Computed values

When BiNaK₂Br₆ (P2₁/c) is calculated with DFT-r2SCAN, the non-SOC r2SCAN band gap is 3.79 eV.
We ran DFT-r2SCAN on CoNa₂H₅ (P4/mmm) and found that its me* is 0.78 m_e.
We ran r²SCAN+rVV10 on C₉H₁₀BrIO (P1̄) and found that its C 2p electron count per atom (filled states) is 2.9, its centroid of the occupied C 2p PDOS (E_VBM = 0) is -4.62 eV, its H 1s electron count per atom (filled states) is 0.7, its centroid of the occupied H 1s PDOS (E_VBM = 0) is -5.00 eV, its O 2p electron count per atom (filled states) is 4.6 and its centroid of the occupied O 2p PDOS (E_VBM = 0) is -3.30 eV.
When Pd₈BaAs₄ (I4/m) is calculated with DFT-r2SCAN, the imaginary part of the dielectric constant due to interband transitions at 3 eV is 8.5 and the imaginary part of the dielectric constant due to interband transitions at 5 eV is 5.0.
When PtRh₅Mg₂B₂ (P4/mbm) is calculated with DFT-r2SCAN, the volumetric mass density is 9.81 g cm⁻³.
When PdZnY₂O₆ (P2₁/c) is calculated with DFT-HSE06, the calculated direct band gap is 3.12 eV and the calculated Eg (with SOC) is 3.10 eV.
We ran DFT-r2SCAN on PdRh₉Fe₂ (P4/mmm) and found that its nearest-neighbour Fe–Rh distance is 2.65 Å, its closest Rh–Rh contact distance is 2.66 Å and its nearest-neighbour Rh–Pd distance is 2.68 Å.
When Ga₂Ni₆Ho₃ (Im3̄m) is calculated with DFT-r2SCAN, the N_5d(EF) of Ho in states/(eV·Ho atom) is 0.68, the N_3d(EF) of Ni in states/(eV·Ni atom) is 0.42, the N_4s(EF) of Ga in states/(eV·Ga atom) is 0.041 and the N_4p(EF) of Ga in states/(eV·Ga atom) is 0.61.
We ran DFT-r2SCAN on WV₃ (Fm3̄m) and found that its d ln μ/d ln V of the magnetic moment μ is 8.52 and its B is 189 GPa.
When Mn₂Y₂B₂C (C2/m) is calculated with DFT-r2SCAN, the stiffness matrix element C44 is 60.7 GPa, the stiffness matrix element C55 is 79.9 GPa, the stiffness matrix element C66 is 74.5 GPa, the stiffness matrix element C15 is -5.9 GPa, the stiffness matrix element C25 is 13.9 GPa and the stiffness matrix element C35 is -23.5 GPa.
We ran DFT-r2SCAN on Al₄Co₅Cr (P4/mmm) and found that its modulus of rigidity (G) is 124 GPa, its Young's modulus (Y) is 307 GPa, its lateral contraction ratio ν is 0.24, its volumetric mass density is 6.64 g cm⁻³, its B is 197 GPa and its A^U is 0.69.
We ran DFT-r2SCAN on NbTi₅N₆ (C2/m) and found that its average QTAIM charge of Ti is 1.83 e, its average QTAIM charge of Nb is 1.87 e and its average QTAIM charge of N is -1.83 e.
We ran r²SCAN+rVV10 on alpha-ZrNI (Pmmn) and found that its electric field gradient Vzz at Zr is 11.0 ×10²¹ V/m², its quadrupole asymmetry parameter for zirconium is 0.35, its magnitude of e²qQ/h at the Zr site is 46.7 MHz, its highest nuclear quadrupole resonance frequency of zirconium is 13.7 MHz, its electric field gradient Vzz at N is 0.55 ×10²¹ V/m² and its quadrupole asymmetry parameter for nitrogen is 0.85.
When Al₄Pt₃NiCa₂ (P4̄m2) is calculated with DFT-r2SCAN, the Re(ε) at 633 nm is -10 and the Im(ε) at 633 nm is 13.
We ran r²SCAN+U+rVV10 on VCl3 (P-1) and found that its me* is 13.00 m_e.
We ran DFT-r2SCAN on PdRhTa (I4mm) and found that its absorption cross section per unit volume of a small sphere in water from 400 to 700 nm is 6.2 μm²/μm³ and its absorption cross section per unit volume of a small sphere in water from 700 to 1350 nm is 5.0 μm²/μm³.